Compound  Symmetry  Case  Theory  Volume [Å³ per atom]
LiPd2FeO4  C2/m, No. 12  biaxially strained by +1% in the (010) plane  PBE  10.8